Calculated properties

| Compound | Symmetry | Functional | Result |
|---|---|---|---|
| SrNiGa₆ | P4/mmm | r²SCAN | strontium electric field gradient (V_zz) 2.77 ×10²¹ V/m²; quadrupole asymmetry parameter for strontium 0.00; unsigned quadrupole coupling constant (QCC) of Sr 20.5 MHz; frequency of the uppermost Sr NQR line 3.41 MHz; nickel electric field gradient (V_zz) -1.44 ×10²¹ V/m²; quadrupole asymmetry parameter for nickel 0.00 |
| Ni₅Sn | Cmmm | r²SCAN | C44 110 GPa; C55 102 GPa; C66 107 GPa |
| SrPbBr₂F₂ | P4mm | r²SCAN shifted to the HSE06 gap | static index of refraction (electronic only) 1.98; high-frequency dielectric constant ε_∞ 3.93; RI at 589 nm 2.04; optical anisotropy Δn in the long-wavelength limit 0.086; birefringence value (Δn) at λ = 589 nm 0.097; Abbe number 25 |
| Zr₃Pd₂In₃ | P6̄2m | r²SCAN | formation energy per atom -0.6 eV/atom |
| Mg₂Rh₄AlSn | P4/mmm | r²SCAN | density of states at the Fermi energy 0.19 per eV per atom |
| CePa₂Pu₃N₆ | C2/m | r²SCAN | net magnetic moment μ 1.3 μB per atom |
| Sr₁₁Ru₄O₂₄ | I4₁/a | HSE | calculated minimum direct energy gap 1.28 eV |
| Mn₄Pd₅Cu | Pmmm | r²SCAN | G 67.4 GPa; tensile modulus 175 GPa; Poisson's ratio 0.30; ρ 9.38 g/cm^3; B 147 GPa; universal anisotropy factor A_U 1.1 |